Calculated properties

DFT (r2SCAN) gives YMg6Ti (P4/mmm) a mean atoms-in-molecules (AIM) basin volume for Y of 23.5 Å³, a mean atoms-in-molecules (AIM) basin volume for Mg of 19.8 Å³ and a mean atoms-in-molecules (AIM) basin volume for Ti of 41.1 Å³.
DFT (r2SCAN) predicts that Ga₃NiCo (Imma) has a Co 3d projected DOS at the Fermi level (states/eV per Co atom) of 0.60, a Ni 3d projected DOS at the Fermi level (states/eV per Ni atom) of 0.32, a Ga 4s projected DOS at the Fermi level (states/eV per Ga atom) of 0.027 and a Ga 4p projected DOS at the Fermi level (states/eV per Ga atom) of 0.17.
r²SCAN+U predicts that CrAsO4 (Cmmm) has an atomic volume of 9.5 Å³/atom.
r²SCAN+rVV10 predicts that Ba2CuAuN (P4/mmm) has a real dielectric function ε_1(633 nm) of -1.2 and an imaginary part of the dielectric function at 633 nm of 5.1.